Computed values

- cubic Y$_{2}$O$_{3}$ (space group Ia-3), N$_{\mathrm{O}}$–v$_{\mathrm{Y}}$ pair, charge +1, spin 1/2, on the Y site with 6 O at a mean 2.28 Å, about C1 symmetry, nucleus: Y with 6 O at 2.22 to 2.44 Å and 1 N at 2.94 Å, 2.94 Å from the atom with the most spin: DD-PBE0 on HSE06 geometries (remark: the isotropic part lacks core polarization) isotropic HFCC of ⁸⁹Y 1.65 MHz, Y-89 axial HFCC b (A∥ = a$_{iso}$ + 2b) -0.33 MHz